Compound; Case; Method; Remark; Thermochemical threshold energy at 0 K [eV]
dissociative ionization of gaseous Co(CO)2(NO)(NH3) by electron impact to give Co(CO)(NO)(NH3) + CO⁺ + 2 e⁻; -; B2GP-PLYP-D3(BJ)//ωB97X-D3(BJ); not checked against measurements; 15.69
gas-phase dissociative ionization e⁻ + n-C3F7 → C2F4⁺ + CF3 + 2 e⁻; parent molecule: heptafluoropropyl radical; ωB97M-V//ωB97X-D3(BJ); not checked against measurements; 11.57
process e⁻ + W(CO)3(N2) → W(CO)2(N2)⁻ + CO (DEA, gas phase); -; r2SCAN-D4//ωB97X-D3(BJ); not checked against measurements; 0.78
gas-phase dissociative ionization e⁻ + Ir(Me-amd)2 → Ir(Me-amd)⁺ + Me-amd + 2 e⁻; Me-amd: N,N'-dimethylacetamidinato; ωB97M-V//ωB97X-D3(BJ); not checked against measurements; 11.01